Simulation summary

Within GGA-PBEsol, Sn3Si3C2Ge4 [Pmm2, #25] ((100) in-plane biaxial strain of +1%) is found to have a DOS near E_F (about ±0.4 eV) of 0.170 states/eV per atom, an elastic strain energy of 1.381 meV/atom and an average of the two in-plane principal stresses (tension taken as positive) of 1.350 GPa.

K2Si2O5 [I41/a, #88] ((110) in-plane biaxial strain of +2%) was studied in GGA-PBEsol (remark: doubtful), where its hole eff. mass (directional harmonic avg.) equals 4.276 mₑ.

NiCoSi4 [R-3m, #166] ((11-20) in-plane biaxial strain of -2.4%) was studied in GFN1-xTB (tight binding), where its mean atomic volume equals 13.9 Å³/atom.

Heusler Zn2CuAu was studied in r²SCAN (remark: doubtful: it includes the strain energy of another functional's geometry), where its formation energy per atom equals -0.15 eV per atom.